First-principles data

r2SCAN with HSE06 band edges gives an iridium substitutional on lead in rhombohedral Pb₂ZrTiO₆ (R3m) (Wyckoff 3a site, 9-fold coordinated by O, mean neighbour distance 2.77 Å) (remark: a lower state may be missing) a ZPL of the conduction-band-to-defect transition (initial charge state 0) of 2.07 eV, a relaxation energy for electron capture in charge state 0 of 0.77 eV, a mean phonon energy ħω for electron capture at q = 0 of 59 meV, a lower bound on the HR factor for electron capture at charge 0 of 12.9, a classical barrier for nonradiative electron capture in the 0 charge state of 0.55 eV and an emission linewidth at room temperature for electron capture by the 0 charge state of 0.56 eV.
HSE06 gives a Ge vacancy near the interface of HfO2/SiO2 on Si0.75Ge0.25(001) strained to Si (4.5 Å into the Si0.75Ge0.25 from interface 4, the lower (001) face of Si0.75Ge0.25 against SiO2, at a site bonded to 1 Ge + 3 Si) (remark: one site in one model; one charge is only metastable; a nearby site is lower; a lower state of another sort isn't counted; not converged with the cell's size; this method missed its lab check) a defect transition level (+2/+1) above EV of Si₀.₇₅Ge₀.₂₅ of -0.32 eV, a CTL (+2/+1) depth below the Si₀.₇₅Ge₀.₂₅ CBM of 1.23 eV, a (+2/+1) charge transition level above the a-HfO₂ VBM of 3.17 eV, a trap depth below the conduction band of amorphous HfO₂, +2/+1 transition of 2.39 eV, a (+2/+1) charge transition level above the a-SiO₂ VBM of 3.74 eV and a trap depth below the conduction band of amorphous SiO₂, +2/+1 transition of 3.74 eV.
LAK on r2SCAN geometries gives an O atom (bonded to 3 In and 1 Ga; to 2 In and 1 Ga without the defect; 3.30 Å from the defect) at an O vacancy with one H 2.1 Å away (charge -1; as H on metal; the missing O was bonded to 2 In and 1 Ga; the metals nearest to the vacant site are Ga at 1.6 Å, In at 2.0 Å, In at 2.2 Å, In at 3.7 Å and Ga at 3.7 Å) in amorphous In-Ga oxide (In:Ga = 1:1) (remark: such values missed their lab check; a learned potential made the glass; it may ionize in a larger cell; metals trap two of the electrons, and in HSE06 such forms are almost never as stable as charge +1) a ¹⁷O quadrupole coupling constant (C_Q) of 3.80 MHz.
optB88-vdW//rev-vdW-DF2 predicts that the loss of one H atom from adsorbed Rh(CH₂CHCH₂)₃ to the Rh(111) surface, leaving Rh(CH₂CHCH₂)₂(CH₂CHCH)* and H*, at a CH₂CHCH₂ precoverage of 1.9 per nm² (simulation cell of 1.57 nm² in the surface plane) (remark: the same calculation in rev-vdW-DF2 missed its lab check on clean surfaces' barriers; the barrier may be far too high, as the path may not begin at the reactant's lowest pose; any barrier to entering the layer is left out) has an energy of the activated complex relative to the reactant in the gas phase of -0.50 eV.
rev-vdW-DF2 predicts that SiH(CH₃)₃ adsorbed on Mo(110) with a precoverage of 2.9 (CH₃)₃CN nm⁻² (simulation cell of 1.75 nm² in the surface plane) has a net QTAIM charge on the adsorbate of -0.02 e, a work-function difference between the surface with and without the adsorbate of 0.02 eV and a maximum harmonic vibrational wavenumber of the adsorbate of 3016 1/cm.
PBEsol on HSE06 geometries predicts that a silicon substitutional on phosphorus in GaP (charge 0, spin 1/2, about Cs symmetry, nucleus: Ga with 3 P at 2.35 to 2.39 Å and 1 Si at 2.37 Å, 2.37 Å from the atom with the most spin, mean of 2 alike) (remark: probably depends on the cell's size; sensitive to the k-mesh) has a net spin within the atom's Voronoi cell of 0.013 electrons.
PBEsol ΔSCF on r2SCAN+rVV10 geometries gives a Mo atom (bonded to 2 O and 2 Cl, and to 2 O of the surface) of intact adsorbed MoO2Cl2 on AlN(101̄0) fully covered with Al-OH and N-H groups (one OH per top Al, one H per top N) (1.08 nm⁻² coverage) (remark: its lab check passed, but had no case like this; the surface is metastable, as it has a lower form; its calibration, in a metal, may not carry over; less sure, as electrons probably drifted into a level that the hole pulls down; functionals disagree widely; less sure for a transition metal in a compound) a Mo 3d5/2 BE (vs. E_vac of the adsorbate-free surface, one-point calibration to experiment) of 236.81 eV.
r2SCAN predicts that indium diffusion via vacancies in orthorhombic TiSi (Pnma) (on the Si site, paired with a V_Si, axes b < c < a) has a net Bader charge of the In atom in the transition state of -0.76 e, a μ(In) at the transition state of 0 μ_B, a relaxation volume at the saddle point of 15.8 Å^3, a shortest In-Si interatomic distance at the saddle point of 2.52 Å and a shortest In-Ti interatomic distance at the saddle point of 2.63 Å.
DD-PBE0 on HSE06 geometries predicts that Si on Hf's site next to Ti on Hf's site in monoclinic HfO2 (P21/c) (charge +1, spin 1/2, about C1 symmetry, nucleus: Hf with 7 O at 2.05 to 2.23 Å, 3.71 Å from the atom with the most spin) (remark: a lower, rearranged state exists) has a net spin within the atom's Voronoi cell of -0.004 electrons.
RPBE//rev-vdW-DF2 gives CH adsorbed on Si-terminated NbSi2(10-12) precovered with 3.9 Cl per nm² (1.53 nm² cell) (remark: the same calculation in rev-vdW-DF2 missed its lab check on clean surfaces) a formation energy relative to CH₄(g) and H₂(g) of 0.95 eV and a change in E_ads with respect to the pristine surface (positive = less strongly bound) of -0.17 eV.
r2SCAN predicts that an O atom (bonded to 1 Ga and 2 Zn; 3.20 Å from the defect) at interstitial H (charge +1; as a hydroxyl; nearest metals Ga at 2.6 Å, In at 2.7 Å, In at 2.8 Å, In at 2.9 Å and Zn at 3.3 Å) in In-Ga-Zn oxide (amorphous, 5:1:6 metal atomic ratio) (remark: not checked against measurements; a learned potential made the glass; without the cell's charged background, about 0.2 eV higher per unit of positive charge; with the core hole its sign may differ) has an O 1s binding energy shift without final-state effects, relative to the O average in the defect-free film of -0.12 eV and an initial-state chemical shift of the O 1s XPS binding energy from the same atom's defect-free value of 0.06 eV.
r2SCAN+rVV10 gives the polar Pca2₁ phase of ZrO₂ with 6.25 cat.% Er and compensating vacancies on 1.56% of O sites ((001) epitaxial film, biaxial strain of 0%, alloy modelled by one Zr₃₀Er₂O₆₃ SQS, spatially uniform switching by oxygen transit through the metal planes, via Pbcm) (remark: not checked against measurements) a polarization switching barrier of 136.1 meV per formula unit, a reaction energy of polarization switching, E_final − E_initial, without dopant rearrangement of 2.3 meV per formula unit and a half the switched polarization along c of 66.5 μC/cm2.
ωB97M-V/SMD//B3LYP-D4 predicts that Mo–O bond cleavage in MoO₂(OH)-OMoO₂OH (a cluster model of MoO₃) by OH⁻ in aqueous solution (microsolvated by 3 additional H2O, c(etchant) = 1 mol/L, bond hydrolysis) (remark: this method missed its lab check; the metal has fewer neighbors than in many solids, so may react far more easily than its film; the metal may hold too few waters; ωB97M-V's barriers on metals are below measured ones; forms with a further bridge, which can be much lower, were left out) has a ΔG‡ at 25 °C (maximum rise in G from the reactants or any prior minimum) of 29.8 kJ/mol and a log10(k_Eyring/s⁻¹) per bond at 25 °C with 1 mol/L etchant of 7.6.
r2SCAN predicts that an O atom (bonded to 3 In and 1 Zn; 3.92 Å from the defect) at interstitial H (charge -1; as H on metal; nearest metals Zn at 1.7 Å, In at 1.9 Å, Zn at 2.5 Å, Ga at 2.9 Å and In at 3.2 Å) in amorphous In-Ga-Zn oxide (In:Ga:Zn = 5:1:3) (remark: such values missed their lab check; a learned potential made the glass; usually not the lowest form at this charge) has a ¹⁷O quadrupole coupling constant (C_Q) of 2.01 MHz and a quadrupolar asymmetry of 0.65.
rev-vdW-DF2 gives MoI₄* → MoI₃* + I* on Mo₃Si(110), Si-terminated, 7.4 CH₃ nm⁻² precoverage (simulation cell of 1.35 nm² in the surface plane) (remark: this method missed its lab check on clean surfaces' barriers; the layer has a lower arrangement that the search missed; the layer rearranges into a higher form than its reference, and a lower one may exist; only an estimate, as no saddle converged) an intrinsic activation energy of the surface step, from the adsorbed reactant of 0.60 eV.
optB88-vdW on rev-vdW-DF2 geometries predicts that an ordered monolayer of the carboxylic acid C8H8O2 (R-COOH → RCOO* + ½ H2, R = benzyl) on bare Ru(0001) (3.17 molecules per nm², 1 per cell) (remark: this kind of calculation missed its lab check; such changes were mostly too negative; noisy by about 0.05 eV) has a ΔWF upon coating of -1.27 eV.
TASK gives interstitial H near the interface of amorphous Al2O3 on ZnO(11-20) (0.8 Å into the ZnO from interface 1, bonded to 1 O at charge +1, bonded to 2 Zn at charge -1) (remark: one site in one model; a metastable level in HSE06; the same calculation in HSE06 missed its lab check) a defect transition level (0/-1) above EV of ZnO of 0.23 eV.
r2SCAN+rVV10 predicts that a 5-atom Pd cluster on Al(111) (lowest heaped or upright form) has a closest Pd···Pd contact within the cluster of 2.68 Å, a d_min to surface Al of 2.36 Å, a cluster-projected net spin moment, Hirshfeld scheme of 0.0 μ_B and a cluster–substrate binding energy excluding the relaxation of the detached cluster (positive = bound) of 13.53 eV.
G0W0@r2SCAN + r2SCAN relaxation energies gives a niobium substitutional on lithium in ferroelectric LiTaO₃ (R3c) (remark: less sure for a partly filled d or f shell; an unsure finite-size correction; the host's gap is unsure; not converged with the cell's size; not checked against measurements) an E(+4/+3) - E_VBM of 4.00 eV.
r2SCAN+rVV10//rev-vdW-DF2 predicts that Ta(CH₂)* → Ta* + CH₂* (ε-TaN(101̄1), N-terminated) (remark: the same calculation in rev-vdW-DF2 missed its lab check) has an intrinsic activation energy of the surface step, from the adsorbed reactant of 0.85 eV.
PBEsol on rescaled r2SCAN geometries gives cleavage fracture on (101̄0) planes in hexagonal IrAl₃ (P6₃/mmc) (Na₃As prototype, layer-splitting cleavage, Al termination on both fracture surfaces) (remark: not checked against measurements; this cut was chosen for its relaxed work, and a flat one may break fewer bonds) an unrelaxed cleavage energy (total for both faces) of 2.76 J m⁻² and a critical stress σc for rigid cleavage, estimated at the r²SCAN peak-stress opening of 19.7 GPa.
HSE06 gives a substitutional arsenic atom paired with a substitutional arsenic atom in Ge (lowest-energy structure taken separately for each charge) (remark: the pair may not be bound) a relaxation volume of the defect with charge +1, electron chemical potential at the VBM of 7.5 Å^3, an Ω_rel for q = +1 with EF at the conduction-band minimum of 15.6 Å^3, a change in formation energy per unit tensile biaxial strain in the (001) plane for charge state +1 with the Fermi level at the valence band maximum of -44 meV/%, a minimum ∂E_form/∂ε over orientations, uniaxial tension along [110] with lateral relaxation, charge state +1, Fermi level at Ev of -51 meV/% and a maximum strain derivative of the defect formation energy over orientations, uniaxial tension along [110], charge state +1, Fermi level at the VBM of 8 meV/%.
PBEsol ΔSCF on r2SCAN+rVV10 geometries gives an In atom (bonded to 2 C and Cl, and to O of the surface) of intact adsorbed InMe2Cl on α-cristobalite SiO₂(101) surface with 4.9 single silanol groups per nm² (0.61 nm⁻² coverage) (remark: not checked against measurements) a core-level In 3d5/2 binding-energy shift (relative to In bonded to 2 C and Cl in gaseous InMe2Cl) of -0.87 eV.
r2SCAN predicts that the Mo adatom on Mo/Si-terminated C11b MoSi2(110) (ideal cut) (remark: this method missed its lab check on pure metals' adatoms; its lowest form is Mo on Si's site plus Si adatom; uses lower magnetic states in which it wasn't relaxed; this ideal face wouldn't be stable in equilibrium; may not be converged with the cell's size) has a sum of formation and migration energies for diffusion along [1̄10], stoichiometric composition at 300 °C of 3.83 eV and a total activation energy of diffusion (E_form + E_mig), direction perpendicular to [1̄10], stoichiometric crystal at 300 °C of 3.70 eV.